cubic perovskite BaNbO3 (Pm-3m) by TASK → D(E) averaged from about 0.4 eV below to about 0.4 eV above E_F 0.249 states/eV per atom
SrCaIrGaO6 (Cm) by DFT (PBEsol) → D(E) averaged from about 0.4 eV below to about 0.4 eV above E_F 0.477 states/eV per atom, spin polarization near E_F -24.53 %, maximum site-projected spin moment 0.895 μB, energy relative to the composition-weighted average of Sr2IrGaO6 and Ca2IrGaO6 in their C2/m forms 6.375 meV atom⁻¹
tetragonal Ir4Cu (I4/m) by DFT (PBEsol) → D(E) averaged from about 0.4 eV below to about 0.4 eV above E_F 0.920 states/eV per atom, modulus of rigidity (Hill average) 176.3 GPa, E_Hill 450.6 GPa, elastic constant C11 528.7 GPa, elastic constant C12 240.7 GPa, elastic constant C13 245.5 GPa
tetragonal Hf4RhCu (P4/mmm), neutral Rh_Hf (next to 9 Hf and 4 Rh), cell size N_atoms = 24 by HSEsol → D(E) averaged from about 0.4 eV below to about 0.4 eV above E_F 0.536 states/eV per atom
hexagonal ZrPd6Si4 (P-6m2), Pt_Pd (11-fold site), 1/36 substitution by r²SCAN+SOC → D(E) averaged from about 0.4 eV below to about 0.4 eV above E_F 0.375 states/eV per atom
orthorhombic WMoRh2Co4 (Amm2), neutral V_W, cell size N_atoms = 32 by DFT (r2SCAN) → D(E) averaged from about 0.4 eV below to about 0.4 eV above E_F 0.808 states/eV per atom, spin polarization near E_F -27.27 %, total spin moment m_s of the cell 18.2 μB, maximum site-projected spin moment 1.646 μB
hexagonal Y6AlSb2 (P-62m), neutral Al_Sb, cell size N_atoms = 27 by r²SCAN+SOC → D(E) averaged from about 0.4 eV below to about 0.4 eV above E_F 1.202 states/eV per atom
tetragonal La2AgAu3Sn4 (P-4m2), neutral V_Au (4-fold site), cell size N_atoms = 30 by r²SCAN+SOC → D(E) averaged from about 0.4 eV below to about 0.4 eV above E_F 0.391 states/eV per atom
rhombohedral La2Co2Si (R-3m), Al_Co, 1/14 substitution by DFT (LDA) → D(E) averaged from about 0.4 eV below to about 0.4 eV above E_F 1.062 states/eV per atom
TaSn3SSe7 (P3m1), Br substituting for S, 1 in 4 by r²SCAN+D3(BJ)-ATM → D(E) averaged from about 0.4 eV below to about 0.4 eV above E_F 0.266 states/eV per atom
YFe4As2 (P42/mnm), P substituting for As, 1 in 8 by SOGGA → D(E) averaged from about 0.4 eV below to about 0.4 eV above E_F 0.944 states/eV per atom, spin polarization near E_F -34.44 %, total spin moment m_s of the cell 34.76 μB, maximum site-projected spin moment 2.302 μB
orthorhombic LaPtNi4 (Cmmm) by DFT (PBEsol) → D(E) averaged from about 0.4 eV below to about 0.4 eV above E_F 1.137 states/eV per atom, spin polarization near E_F -11.56 %, modulus of rigidity (Hill average) 72.05 GPa, E_Hill 188.7 GPa, maximum site-projected spin moment 0.198 μB, VRH Poisson's ratio 0.310